[r2SCAN] monoclinic GaKSe2 [C2/c, No. 15]: mh* (harmonic average over directions) = 1.175 m_0
[HSE06] orthorhombic RbKGeI4 [Cmcm, No. 63]: atomic volume = 44.8 A^3/atom
[HISS] monoclinic Mo7W5 [C2/m, No. 12], Nb at the W position (next to 6 Mo and 2 W), 1 in every 15 substituted (remark: doubtful): DOS within ~0.4 eV of EF = 0.347 states/eV per atom
[PBEsol] tetragonal In3Zn2(100) surface [P4/mbm, No. 127], d_slab = 3.6 Å (remark: doubtful): DOS within ~0.2 eV of EF = 0.630 states/eV per atom
[MACE-MPA-0 (machine-learned potential)] orthorhombic Zn3Ir2Ca3 [Cmcm, No. 63]: E_form = -0.39 eV/atom
[HSE06] orthorhombic Ir5Ta(010) surface [Cmmm, No. 65], d_slab = 5.8 Å (remark: doubtful: it includes the strain energy of another functional's geometry): E_surf = 2.95 J/m^2
[r2SCAN] hexagonal Hf2As [P-62m, No. 189]: DOS within ~0.2 eV of EF = 0.736 states/eV per atom
[PBEsol] rhombohedral Ag3TeSe3Br [R3m, No. 160], N at the Se position, 1 in every 12 substituted: substitution energy = 2.35 eV
[r2SCAN] monoclinic Y5LaSb6(010) surface [C2/m, No. 12], d_slab = 13.1 Å: computed Eg = 0.00 eV
[vdW-DF2] Sr2Pb4I5Br7 [Pm] (remark: doubtful: it includes the strain energy of another functional's geometry): SrPb2Br6–SrPb2I6 mixing energy (R-3m endmembers as reference) = 7.625 meV per atom
[HSE06] monoclinic Bi3Ca2(100) surface [C2/m, No. 12], d_slab = 12.0 Å (remark: doubtful: it includes the strain energy of another functional's geometry): E_surf = 0.48 J/m^2
[r2SCAN] wolframite-type MoNiO4, Ir at the Mo position, 1 in every 4 substituted (remark: not the ground state): computed E_LUMO − E_HOMO = 0.186 eV
[HISS] Ca3In3Sn2 [Cmcm], (110) surface, 8.7 Å film: work function = 3.96 eV
[PBEsol] hexagonal Sc3YMg3(0001) surface [P63/m, No. 176], d_slab = 7.8 Å: DOS within ~0.2 eV of EF = 1.898 states/eV per atom
[PBEsol] orthorhombic GeSi2 [Fmmm, No. 69], neutral Si vacancy (site 3 of 3), Si-rich case, periodic cell with 60 atoms: defect formation energy = 2.94 eV
[HISS+SOC] monoclinic TlHCl2 [P21/m, No. 11], sheet, number of layers: 3: computed Eg^dir = 4.290 eV
[r2SCAN] Ti4AlN3 [P63/mmc], In substituting for Al, 25% In: lattice constant a = 2.989 Å, length of lattice vector c = 23.55 Å, avg. dopant–NN distance (12 neighbors) = 2.982 Å, relative variation of the volume per atom = 1.223 %
[MACE-MPA-0 (machine-learned potential)] rhombohedral GeSi13 [R3m, No. 160]: bulk modulus = 85 GPa
[r2SCAN] trigonal Sn7Ge9 [P3m1, No. 156], neutral Ge vacancy (site 2 of 9), calculated in a cell of 48 atoms: mean radial displacement of the defect's first coordination shell (positive outward) = -0.434 Å, maximum host-atom displacement Δr_max = 0.564 Å
[PBEsol] tetragonal Pd9FeTi2 [P4/mmm, No. 123]: DOS within ~0.4 eV of EF = 0.626 states/eV per atom, spin polarization near the Fermi level = -25.89 %, largest local spin magnetic moment μ_spin = 3.425 μB
[PBEsol] monoclinic Sn2BaO3(110) surface [C2/c, No. 15], d_slab = 15.0 Å: E_surf = 0.45 J/m^2
[r2SCAN] rhombohedral ScYN2(10-10) surface [R-3m, No. 166], d_slab = 6.7 Å: E_surf = 2.98 J/m^2
[r2SCAN] monoclinic IrCoTa10 [C2/m, No. 12]: avg. distance from Ir to its 8 NNs = 2.798 Å, avg. distance from Co to its 8 NNs = 2.768 Å
[PBEsol] Ag6Te2Se6BrCl [R3m]: mh* (harmonic average over directions) = 0.711 m_0, Ag3TeSe3Br–Ag3TeSe3Cl mixing energy (R3m endmembers as reference) = -0.227 meV per atom